Calculated properties

Within PBEsol ΔSCF on r2SCAN+rVV10 geometries, a C atom (bonded to 2 H, O and C) of intact adsorbed EtOH on bare wurtzite ZnO(10-10) (coverage 0.75 per nm²) is found to have an EB(C 1s) (adsorbate-free surface E_vac = 0, calibrated to one experimental line) of 291.95 eV.